potassium cadmium zinc arsenide (K2CdZnAs2) (P-6m2, No. 187) | PET-OMat-S (machine-learned potential) | formation energy from the elements: -0.42 eV per atom